Computed values

SevenNet-l3i5 (machine-learned potential) run on LuScTa2O8 (P2) (remark: without LO-TO splitting) finished: top optical phonon = 797 cm⁻¹
PBE+U run on Eu2BO3Br (P2_1/c) finished: energy of formation = -3.07 eV per atom
optB88-vdW run on ZnSiN2 (P3m1) finished: lowest optical phonon at the zone centre (negative if imaginary) = 170.7 cm⁻¹
SevenNet-l3i5 (machine-learned potential) run on YInN2 (R-3m) (remark: without LO-TO splitting) finished: top optical phonon = 546 cm⁻¹